DFT results

crystal  space group  case  experiment  functional  remark  surface energy [J m⁻²]
AuRuTe4  P2/m  (111) surface  -  DFT-r2SCAN  -  0.5
CsGaS2-mC16  C2/c  (010) surface  -  DFT-r2SCAN  -  0.1
WMo  Fd-3m  (311) surface  -  DFT-r2SCAN  -  3.6
Rb3Mo2Cl9  #194  (10-10) surface plane  -  r2SCAN+U+rVV10  -  0.2
La3Te4  I-43d  (332) surface  -  r2SCAN+rVV10  -  0.7
SrGeO3  P-1  (010) surface  -  DFT-r2SCAN  -  0.4
GaSn2Bi  #122  (100) surface plane  -  r2SCAN+rVV10  -  0.7
Zr2CSe MAX phase  -  (10-11) surface plane  -  DFT-PBEsol  -  2.0
K2CuVSe4  #70  (011) surface plane  -  DFT-r2SCAN  -  0.2
Nb2MnFe3  P63/mmc  (10-11) surface  -  DFT-r2SCAN  -  2.6
calcium titanate (CaTiO3)  #161  (02-21) surface plane  -  DFT-r2SCAN  -  1.3
LaGdAl4  F-43m  (110) surface  -  DFT-r2SCAN  -  1.2
CaYMg6  #38  (122) surface plane  -  DFT-r2SCAN  -  0.8
fcc iron  #225  (100) surface plane  Fe (γ, Fm-3m): mean surface energy = 2.1 J/m² (polycrystal)  DFT-r2SCAN  -  2.4
zinc-blende gallium antimonide  #216  (331) surface plane  -  DFT (LDA)  -  0.8
Tb3Se4  I-43d  (211) surface  -  r2SCAN+rVV10  -  0.8
Hf2Ti3Ga4  P21/c  (10-1) surface  -  DFT-r2SCAN  -  2.0
MnGa2  #123  (100) surface plane  -  DFT-r2SCAN  -  1.2
silicon monosulfide (SiS)  #62  (100) surface plane  -  r2SCAN+rVV10  -  0.2
Ag3BiTe4  #121  (110) surface plane  -  r2SCAN+rVV10  -  0.3
HfNb2Mo  #71  (013) surface plane  -  DFT-r2SCAN  -  2.4
BiMg4Ga7Sn4N16  #82  (101) surface plane  -  DFT-r2SCAN  -  1.6
Zn3TeS2  #9  (010) surface plane  -  r2SCAN+rVV10  -  0.5
zinc-blende boron phosphide  -  (331) surface plane  -  DFT-r2SCAN  may be polar  2.4
Na2Mg5InSn2  I4/mmm  (001) surface  -  DFT-r2SCAN  -  0.2
Ba8Sr8ZrTi15O48  #107  (001) surface plane  -  DFT-r2SCAN  may be polar  1.2
KPtN  #131  (001) surface plane  -  DFT-r2SCAN  -  0.5
HgCdSeS  #160  (01-18) surface plane  -  r2SCAN+rVV10  -  0.4
Al7BN8  #8  (021) surface plane  -  DFT-r2SCAN  -  2.1
Zr2VAl3  #166  (10-11) surface plane  -  DFT-r2SCAN  -  1.9
Sc3SnB  #221  (310) surface plane  -  DFT-PBEsol  -  1.7
NdMn2Si2  #139  (104) surface plane  -  DFT-r2SCAN  -  1.4